* bismuth sulphide, atomically thin sheet: PBE+D3(BJ) formation energy -0.42 eV per atom
* PtPdAs₄ [P1̄, No. 2], (1,1) superlattice: PBEsol formation energy -0.31 eV per atom